Calculated properties

manganese cobalt arsenide MnCoAs (Pnma) / r²SCAN+SOC / μ_orb of Mn (spins ∥ b) 0.015 μB / μ_orb of As (spins ∥ b) 0.003 μB / mL(Mn) with spins along the a direction 0.018 μB / mL(Co) with spins along the a direction 0.037 μB / mL(As) with spins along the a direction 0.002 μB
sodium chromium sulfide NaCr₃S₅ (C2/m) / r2SCAN / Curie–Weiss θ -13 K
PdCu₂Au₂Zn₂ intermetallic (C2/m) / r2SCAN / principal EFG component Vzz at the Au site 8.03 ×10²¹ V/m² / gold electric field gradient (EFG) asymmetry parameter 0.98 / modulus of the gold nuclear quadrupole coupling e²Qq/h 106 MHz / highest zero-field quadrupole resonance frequency of the Au nuclei 61.0 MHz
AgBSe₂ (I4̄2d), free carriers (electrons) / HSE06+SOC / peak relaxation-time-normalized power factor at 300 K with S at least 100 μV K⁻¹ in absolute value 3.3 ×10¹⁰ W/(m K² s) / peak relaxation-time-normalized power factor at 600 K with S at least 100 μV K⁻¹ in absolute value 12 ×10¹⁰ W/(m K² s)